Calculated properties

EuGeHgSe<sub>4</sub> in Ama2, gallium atom occupying a germanium lattice site (Ga<sub>Ge</sub>), 1 in 4 / PET-OMat-S (machine-learned potential) / substitutional energy -0.75 eV
Ag<sub>2</sub>GeHgS<sub>2</sub>Se<sub>2</sub> in Fmm2, chlorine atom occupying a selenium lattice site (Cl<sub>Se</sub>), 1 in 8 / MACE-MPA-0+D3(BJ) (machine-learned potential) / substitutional energy -0.60 eV
orthorhombic calcium titanate in Pnma, indium atom occupying a calcium lattice site (In<sub>Ca</sub>), 1 in 8 / DFT-LDA (remark: doubtful: it includes the strain energy of another functional's geometry) / substitutional energy 5.00 eV
MnFe3 in P63/mmc, Cr substituting for Fe, 1 in 18 / AM05 (remark: doubtful: it includes the strain energy of another functional's geometry) / substitutional energy 0.23 eV
cadmium tin phosphide chalcopyrite, molybdenum atom occupying a tin lattice site (Mo<sub>Sn</sub>), 1 in 8 / GGA-PBEsol (remark: doubtful) / substitutional energy 1.36 eV
B<sub>2</sub>Nb<sub>3</sub> in P4/mbm, molybdenum atom occupying a niobium lattice site (Mo<sub>Nb</sub>) (6-fold site), 1 in 18 / r²SCAN+SOC / substitutional energy 0.41 eV
Co<sub>2</sub>P<sub>2</sub>Y in P-3m1, carbon atom occupying a phosphorus lattice site (C<sub>P</sub>), 1 in 12 / GGA-PBEsol / substitutional energy 2.53 eV
dititanium carbide in I4<sub>1</sub>/amd, zinc atom occupying a titanium lattice site (Zn<sub>Ti</sub>), 1 in 16 / GGA-PBEsol / substitutional energy 2.47 eV
V2O5 in C2/m, Cl substituting for O (3-fold site), 1 in 20 / r²SCAN+rVV10 / substitutional energy 2.32 eV
AsGaIn<sub>2</sub>P<sub>2</sub> in I-4m2, silicon atom occupying a gallium lattice site (Si<sub>Ga</sub>), 1 in 5 / GGA-PBEsol / substitutional energy 1.17 eV
Ga<sub>2</sub>MgZr in P4/mmm, zinc atom occupying a gallium lattice site (Zn<sub>Ga</sub>), 1 in 16 / r2SCAN meta-GGA / substitutional energy 0.16 eV
Ag2CdSiS4 in Pmn21, Hf substituting for Cd, 1 in 4 / r2SCAN meta-GGA / substitutional energy 0.76 eV
SeSn<sub>4</sub>Te<sub>3</sub> in P2/c, arsenic atom occupying a selenium lattice site (As<sub>Se</sub>), 1 in 4 / r2SCAN meta-GGA (remark: doubtful: the cells may differ in a second way, such as a distortion that only some of them made, so their differences needn't come from the stated change) / substitutional energy 0.47 eV
In3AlN3As in P3m1, S substituting for As, 1 in 4 / HSE06 hybrid DFT (remark: doubtful: it includes the strain energy of another functional's geometry) / substitutional energy -1.47 eV
BaSi2 in P4332, Nb substituting for Si, 1 in 16 / DFT-LDA (remark: doubtful: it includes the strain energy of another functional's geometry) / substitutional energy 2.54 eV
Pt3TeS4Se, I substituting for S (site 1 of 2) in a sheet, 1 in 16 / PET-MAD-S 1.6 (machine-learned potential) / substitutional energy 0.24 eV